Simulation summary

CdAs in No. 14
functional: r2SCAN+rVV10
shear modulus: 23.5 GPa
Young's modulus E: 62.3 GPa